With DFT-r2SCAN, we obtain for Ac3InN (Pm-3m) a shear modulus of 40 GPa and a Young's modulus of 97 GPa.